r²SCAN predicts that Sc4Ag3In (R-3m, rhombohedral) has a minimum Sc–Ag interatomic distance of 2.90 Å and a minimum Sc–In interatomic distance of 3.02 Å. r²SCAN gives tetragonal yttrium dicarbide a reflectivity for light of wavelength 450 nm of 79 %, a reflectivity for light of wavelength 550 nm of 92 %, a reflectivity for light of wavelength 633 nm of 94 % and a reflectivity for light of wavelength 650 nm of 94 %. r²SCAN gives Rb3CeF7 (Cm) a hole eff. mass (b direction) of 19 m₀ and a mh at 5° to [100] of 20 m₀. r2SCAN+rVV10 gives BaZnBi3 (Pmn21, orthorhombic) an occupation n_5p per Ba atom of 6.0, a barycentre of the filled part of the Ba 5p band referenced to the Fermi energy of -14.27 eV, an occupation n_3d per Zn atom of 10, a barycentre of the filled part of the Zn 3d band referenced to the Fermi energy of -7.68 eV, an occupation n_6s per Bi atom of 1.9 and a barycentre of the filled part of the Bi 6s band referenced to the Fermi energy of -11.01 eV. r2SCAN shifted to the HSE06 gap predicts that Pu2P3N7 (P21212, orthorhombic) has an index of refraction along a at a wavelength of 589 nm of 2.34, a b-axis refractive index at 589 nm of 2.47 and a c-axis refractive index at 589 nm of 2.39. r²SCAN predicts that Ni8PtP2 (Cm, monoclinic) has a resistivity–mean free path product along the worst axis of 22.9 ×10⁻¹⁶ Ω m². r²SCAN predicts that LaScIn6 (P4/mmm, tetragonal) has an interband ε2 averaged over 800–2500 nm of 41. r²SCAN predicts that In5Ga2 (P4/mbm, tetragonal) has an electric field gradient (EFG) Vzz at gallium nuclei of -2.02 ×10²¹ V/m², an electric field gradient asymmetry η at the gallium nucleus of 0.54, a Ga quadrupolar coupling constant CQ (absolute value) of 8.37 MHz and a highest pure quadrupole resonance frequency of gallium of 4.38 MHz. r²SCAN gives Sr3Ca7Pt4 (C2/m) a V/N of 30.1 Å3/atom. r²SCAN gives NiAgIn (Cmcm, orthorhombic) an interband imaginary permittivity ε″ at 0.5 eV of 41, an interband imaginary permittivity ε″ at 0.75 eV of 13, an interband imaginary permittivity ε″ at 1 eV of 11, an interband imaginary permittivity ε″ at 1.25 eV of 13, an interband imaginary permittivity ε″ at 1.5 eV of 13 and an interband imaginary permittivity ε″ at 2 eV of 12. r²SCAN predicts that Ni3GeB (P63/mmc, hexagonal) has a G-modulus of 79.2 GPa, a modulus of elasticity in tension of 210 GPa, a Poisson's ratio of 0.33, a ρ_calc of 8.26 g cm⁻³, a bulk modulus of elasticity of 202 GPa and a Ranganathan–Ostoja-Starzewski anisotropy index of 0.42. r²SCAN gives Ni4Zn3 (R-3) a width of the hyperbolic frequency range of 0.00 eV and an interband ε2 averaged over 800–2500 nm of 44.